First-principles data

We ran PBE0-1/3 on C12H10CuN12 (space group No. 2) (-0.75% biaxial strain parallel to (001)) and found that its maximum local spin moment is 0.785 μ_B.